First-principles data

SrPdBi2O6 [R3], Te substituting for Bi (site 2 of 2), 1 in 8 / DFT-r2SCAN (remark: doubtful: the cells may differ in a second way, such as a distortion that only some of them made, so their differences needn't come from the stated change) / calculated largest energy gap near the Fermi level 0.610 eV / calculated energy of the lowest unoccupied state relative to the highest occupied state 0.000 eV